First-principles data

We ran HSE06 (relaxed in HSE06) on an O vacancy in amorphous In2O3 (in cells of 150 atoms) (15 sampled sites that can trap electrons, Fermi level at the conduction band minimum) (remark: a learned potential made the glass; not checked against measurements) and found that its proportion of sites with a stable charge of +2 is 100 %.
When CH3CH2I(ads) → CH3CHI(ads) + H(ads) on Rh(111) at a CH2CHCH2 precoverage of 3.0 nm⁻² (1.01 nm² cell) is calculated with harmonic transition-state theory on RPBE//rev-vdW-DF2 (remark: the layer rearranges into a higher form than its reference, and a lower one may exist; an adsorbed state may be short-lived; the barrier may be too high, as the path starts above the reactants' lowest state), the common logarithm of the rate constant of the back reaction in s⁻¹ per site, at 300 °C and unit coverages is 11.1.
When the gas-phase reaction Rh(C5Me5)(cod) → Rh(cod) + C5Me5 (cod: 1,5-cyclooctadiene) is calculated with a collision-limit estimate on ωB97M-V//PBE0-D3(BJ) (remark: not checked against measurements), the upper-limit estimate of log10(k_∞ / s⁻¹) at T = 200 °C is -21.8, the upper-limit estimate of log10(k_∞ / s⁻¹) at T = 300 °C is -14.4 and the upper-limit estimate of log10(k_∞ / s⁻¹) at T = 400 °C is -9.2.
We ran harmonic transition-state theory on rev-vdW-DF2 on the dissociation of SiH2I2* into SiHI2* and H* on the Si-terminated C54 TiSi2(111) surface precovered with 15.4 F atoms/nm² (1.36 nm² cell) (remark: this method missed its lab check on clean surfaces' barriers; the layer has a lower arrangement that the search missed; the surface itself rearranges; counts from the reactant's rearranged layer; the top may be too high, as its layer is in a higher form than the reactant's; may include a further rebuilding of the surface) and found that its decadic logarithm of the reactive sticking coefficient at 300 °C in the absence of blocking by the layer is -10.5.
When the formation of Rh(CO)2* and Cl* from RhCl(CO)2* on the Al/Rh-terminated RhAl(110) slab with CH3 preadsorbed at a surface density of 5.9 nm⁻² (1.01 nm² cell) is calculated with RPBE//rev-vdW-DF2 (remark: it may split as it lands; no saddle, as the path falls straight to the products), the activation energy along the proposed path, from the adsorbed reactant is 0.00 eV.
When a Zn atom (bonded to 5 O; to 4 O without the defect; 2.71 Å from the defect) at an O vacancy holding one H (charge -1; as H on metal; the missing O was bonded to 2 In and 2 Zn; nearest metals In at 2.0 Å, Zn at 2.0 Å, In at 2.1 Å, Zn at 2.3 Å and Ga at 3.4 Å) in amorphous In-Ga-Zn oxide (In:Ga:Zn = 2:1:2) is calculated with HSE06 on r²SCAN geometries (remark: such values missed their lab check; a learned potential made the glass; it may ionize in a larger cell; metals trap two of the electrons, and in HSE06 such forms are almost never as stable as charge +1), the nuclear quadrupole coupling constant C_Q of ⁶⁷Zn is 11.5 MHz.
When the reaction Mo(C6H6)2* → Mo(C6H6)* + C6H6* on Si-terminated hexagonal MoSi2(10-11) is calculated with harmonic transition-state theory on r²SCAN+rVV10//rev-vdW-DF2 (remark: the same calculation in rev-vdW-DF2 missed its lab check on barriers; DFT didn't follow the whole path), the log10 of the forward rate constant in s⁻¹ at 200 °C is 1.4, the log10 of the forward rate constant in s⁻¹ at 300 °C is 3.3, the log10 of the forward rate constant in s⁻¹ at 400 °C is 4.7, the common logarithm of the rate constant of the back reaction in s⁻¹ per site, at 300 °C and unit coverages is -17.2 and the base-10 logarithm of the reactive sticking coefficient at 300 °C is -1.8.
When the gas-phase oxidative addition Pt(acac)2 + CH3OH → PtH(CH3O)(acac)2 (acac: acetylacetonate) is calculated with transition-state theory with Eckart tunneling on ωB97M-V//ωB97X-D3(BJ) (remark: this method missed its lab check on rates; may be far slower at low pressure), the common logarithm of the limiting high-pressure reaction probability per collision at 100 °C is -31.6, the common logarithm of the limiting high-pressure reaction probability per collision at 200 °C is -26.0, the common logarithm of the limiting high-pressure reaction probability per collision at 300 °C is -22.3 and the common logarithm of the limiting high-pressure reaction probability per collision at 400 °C is -19.7.
We ran r²SCAN+rVV10 on yttrium-doped ZrO2 in the polar Pca2_1 phase, Y on 12.5% of cation sites with compensating V_O on 3.12% of O sites ((001) film at +2% biaxial strain, one quasi-random Zr28Y4O62 cell, lowest unconstrained path found for polarization reversal in 32 formula units) (remark: not checked against measurements; a more distorted form of the stress-free polar phase is lower) and found that its barrier height for polarization switching is 15.4 meV per formula unit.
When an O atom (in C7H17HfN2O2; bonded to C and Hf; one of 2 alike) of the adsorbed product of the step O-Hf(NEtMe)3* + HCOOH → O-Hf(NEtMe)2(O2CH)* + HNEtMe (earlier: Hf(NEtMe)4 binds at O-H and loses NEtMe as HNEtMe) on (101) face of alpha-cristobalite SiO2 carrying 4.9 hydroxyls per square nanometre as single silanols (coverage 0.61 per nm²) is calculated with r²SCAN ΔSCF on r²SCAN+rVV10 geometries (remark: its lab check passed, but had no case like this; the product may have lower forms), the O 1s BE shift from the substrate line (initial-state part only) is 0.68 eV.
We ran r²SCAN+rVV10 on NaCl-type AlN with 4.17% Ga and 4.17% Gd substitution on the cation sublattice (stress-free, one quasi-random Al44Ga2Gd2N48 cell) (remark: this method missed its lab check) and found that its ΔE relative to wurtzite is 381.6 meV per formula unit.
We ran r2SCAN meta-GGA on GaN (space group P6_3mc) doped with 6.1×10²⁰ cm⁻³ of As replacing 1.39% of the N atoms (periodic array of neutral dopants, at the undoped r2SCAN lattice, site symmetry 3m) (remark: not checked against measurements) and found that its average first-shell distance around arsenic is 2.252 Å, its minimum nearest-neighbor bond length d_min of As is 2.249 Å, its largest first-shell As–neighbor separation is 2.260 Å, its deviation of the arsenic position from the ideal site is 0.03 Å and its mean radius R_1 of the replaced atom's first coordination shell in the dopant-free host is 1.948 Å.
When S3Ta in #12 (r2SCAN structure, axes b < c < a) is calculated with PBEsol + Boltzmann transport with a constant mean free path (remark: the same calculation in r2SCAN missed its lab check; without dispersion, so weakly bound layers or chains may lie too far apart; the mean Hall coefficient's sign depends on the scattering that is assumed; may not be converged; so anisotropic that a polycrystal's value can lie far from the mean; numerically unsure, as it hardly conducts in one direction), the low-field ordinary Hall constant at 295 K, averaged over field directions (positive if hole-like) is 10.4 ×10⁻¹⁰ m³/C.
We ran optB88-vdW//rev-vdW-DF2 on the bond-breaking step MoOCl4* → MoOCl3* + Cl* on oxygen-precovered molybdenum (321), 10.8 O nm⁻² (1.11 nm² cell) (remark: the same calculation in rev-vdW-DF2 missed its lab check on clean surfaces' barriers; the barrier may be too high, as the path starts above the reactants' lowest state; the layer rearranges into a higher form than its reference, and a lower one may exist; any barrier to entering the layer is left out) and found that its E_TS relative to the gas-phase reactant is -2.46 eV.
When a nearest-neighbor Hf_Al–Cl_O pair in corundum (Al2O3) (charge +1, spin 1/2, about C1 symmetry, nucleus: O with 3 Al at 1.83 to 1.95 Å and 1 Hf at 2.08 Å, 2.08 Å from the atom with the most spin) is calculated with r²SCAN on HSE06 geometries (remark: in a test radical the isotropic part was over 25% off the all-electron value), the ¹⁷O isotropic hyperfine coupling constant is -8.24 MHz and the ¹⁷O anisotropic HFCC A_aniso (A∥ = A_iso + 2A_aniso) is -5.96 MHz.
When V_As near the interface of coherently strained Al0.25Ga0.75As on GaAs(001) (9.2 Å into the GaAs from interface 1, at a site bonded to 4 Ga) is calculated with TASK (remark: one site in one model; the defect moves or rebonds away from this site; not converged with the cell's size; the same calculation in HSE06 missed its lab check), the U_eff (q = -1) is 0.42 eV and the U_eff (q = -2) is -0.42 eV.
When the point defect Y_Zr in monoclinic O2Zr (charge 0, spin 1/2, about C1 symmetry, nucleus: O with 3 Zr at 2.06 to 2.18 Å, 2.68 Å from the atom with the most spin) is calculated with HSE06 hybrid DFT (remark: a lower, rearranged state exists), the ¹⁷O A-tensor eigenvalue of smallest magnitude is 0.56 MHz, the ¹⁷O HFC principal value A_ii (second largest in magnitude) is 0.72 MHz, the largest-magnitude principal value of the ¹⁷O hyperfine tensor is -30.9 MHz and the core-polarization contribution to the ¹⁷O isotropic hyperfine coupling constant is 8.89 MHz.
We ran PBE0-D3(BJ)/SMD//B3LYP-D4 on the aqueous cleavage of the Zr-O bond of Zr(OH)F2-OZr(OH)3 (a cluster model of ZrO2) by HF with H3O⁺ (3 further explicit waters, etchant at 1 mol/L, its parts already together, a path on which the metal first binds the new group) (remark: this method missed its lab check; includes the metal's uptake of water; the metal may hold too few waters; forms with a further bridge, which can be much lower, were left out) and found that its ΔG of the product complex vs. separated reactants (25 °C) is -127.5 kJ mol⁻¹.
When one Pb atom on substrate-free monolayer 1H-MoS2 with an isolated O_S point defect in the top S sublayer (where it lands from below) is calculated with r²SCAN+rVV10 (remark: this method missed its lab check), the z − z_mid, with z_mid the mid-plane of the sheet is -4.26 Å.
We ran HISS on hydrogen interstitial (H_i) in amorphous Sn-Zn oxide with Sn:Zn = 1:2 (remark: a learned potential made the glass; not checked against measurements; only 6 of 18 sites gave a value; in r2SCAN it would probably ionise first at some sites) and found that its standard deviation among sites of the lowest single-hop barrier for hydrogen hopping from a metal to a hydroxyl, charge state -1 is 0.30 eV.
When a C atom (bonded to H and 2 C) of intact adsorbed Pt(MeCp)Me3 on bare Si(100), with buckled dimers (p(2×2)) (coverage 0.85 per nm²) is calculated with HSE06 ΔSCF on r²SCAN+rVV10 geometries (remark: its lab check passed, but had no case like this; partly dissociated, with a bond stretched by over 18%; at best metastable, as a reacted form is lower), the C 1s core ionization energy (relative to the vacuum level of the surface with no adsorbate, calibrated using one experimental peak) is 289.02 eV.
We ran r²SCAN with semicore states on an O atom (bonded to 3 In and 1 Ga at 2.02 to 2.33 Å) in amorphous In-Ga-O with In:Ga = 1:1 (defect-free, quenched sample 6) (remark: such values missed their lab check; a learned potential made the glass) and found that its electric quadrupole coupling constant C_Q of the O-17 nucleus is 2.06 MHz.
We ran PBEsol ΔSCF on r²SCAN+rVV10 geometries on a C atom (bonded to 3 H and C; one of 2 alike) of intact adsorbed acetylacetone (enol) on clean InP(110) (coverage 0.68 per nm²) (remark: not checked against measurements) and found that its C 1s BE shift relative to the free Hacac molecule (C bonded to 3 H and C), 2-atom average is -0.68 eV.
We ran HISS on C_Si + F near the 4H-SiC/SiO2 interface (polar faces) (3.2 Å into the 4H-SiC from interface 1, the Si face, (0001), of 4H-SiC against SiO2) (remark: one site in one model; a metastable level in HSE06; includes a wider rearrangement of the stack; the same calculation in HSE06 missed its lab check) and found that its +3/+2 trap level above the valence band edge of 4H-SiC is 0.91 eV.
We ran ωB97M-V/C-PCM//B3LYP-D4 on Sn–O bond cleavage in Sn(OH)3-OSn(OH)3 (a cluster model of SnO2) by aqueous NH2OH attacking through its O atom (3 further explicit waters, etchant at 1 mol/L, a path on which the metal first binds the new group) (remark: this method missed its lab check; the metal has fewer neighbors than in many solids, so may react far more easily than its film; the metal may hold too few waters; ωB97M-V's barriers on metals are below measured ones; forms with a further bridge, which can be much lower, were left out) and found that its Δ‡G at 25 °C (greatest increase from the reactants or any preceding local minimum) is 38.5 kJ mol⁻¹ and its log10 of the reaction rate per bond in 1/s from the Eyring equation at 25 °C with 1 M etchant is 6.1.
When a nearest-neighbor H_i–Sn_Hf pair in monoclinic HfO2 (net spin 1 μB at charge 0 and 0 μB at charge -1, in a metastable form at charge -1) is calculated with HISS (remark: one charge is never the lowest (negative U); such values missed their lab check), the classical (Franck-Condon) emission energy for radiative electron capture at charge 0 is 0.56 eV and the vertical defect-to-conduction-band transition energy, initial charge -1 is 3.16 eV.
We ran r2SCAN meta-GGA on F bound to the C vacancy in CTa2 in #164 (F next to 6 Ta, including the vacancy's formation, F taken from HF with release of H2, removed C referred to the pure element) (remark: not checked against measurements) and found that its E_sol (no ZPE) is 4.41 eV and its E_sol (with ZPE) is 4.34 eV.
When a nearest-neighbor H_i–As_Ga pair in zinc-blende AsGa in #216 (net spin 0 μB at charge +1 and 1 μB at charge 0, in a metastable form at charge +1) is calculated with DD-r²SCAN (remark: one charge is never the lowest (negative U)), the (0/+) donor level above the valence band is 0.59 eV and the donor ionization energy (0/+) is 0.76 eV.
We ran r2SCAN meta-GGA on an O atom (bonded to 4 In; 3.51 Å from the defect) at an O vacancy (charge +2; the missing O was bonded to 4 In; nearest metals In at 2.5 Å, In at 2.6 Å, In at 2.7 Å, In at 2.8 Å and Ga at 2.9 Å) in amorphous In-Ga-O with In:Ga = 3:1 (remark: such values missed their lab check; a learned potential made the glass; the sign means little, as η is near 1) and found that its electric quadrupole coupling constant C_Q of the O-17 nucleus is 3.32 MHz and its asymmetry η_Q of the quadrupole coupling tensor is 0.99.
We ran TASK on a dangling bond on a Ga atom bonded to three N, with O added, near the interface of Si3N4 on the polar orientations of GaN (0.6 Å into the GaN from interface 1, the Ga face, (0001), of GaN against Si3N4) (remark: one site in one model; the glass itself may hold the carrier; a lower structure may be missing; the passivant also bonds to other atoms; the defect moves or rebonds away from this site; the same calculation in HSE06 missed its lab check) and found that its defect transition level (+1/-1) above E_V of GaN is 0.31 eV.
We ran rev-vdW-DF2 on the reaction Al(CH3CH(CH2)CH3)Cl* → AlCl* + CH3CH(CH2)CH3* on Al-terminated D023-ZrAl3(110) (remark: this method missed its lab check) and found that its activation barrier relative to the adsorbed reactant is 0.57 eV.
When interstitial O at the metastable form of the coincidence interface of tetragonal MoSi2(110) with O-terminated α-quartz SiO2(0001) (one solute atom per 1.59 nm², matched at 9:7 surface cells, rotated by 19°, SiO2 strained by 4.4% and 4%) is calculated with r2SCAN meta-GGA (remark: this method missed its lab check; an idealized interface, with no sites tried inside the SiO2; the partner has distorted; the clean interface may be only metastable; the host has moments that may be an artifact; on the faces it's nearly two separate defects; the conductor would break within itself first; the fracture surfaces are metastable; the bare oxygen-rich face may have a lower form), the Rice-Wang change in cleavage work per impurity atom (negative when embrittling), impurity left on the MoSi2 side of the cleaved interface is 0.43 eV and the change in interfacial work of separation ΔW_sep per area, solute on the MoSi2 side after fracture is 0.04 J m-2.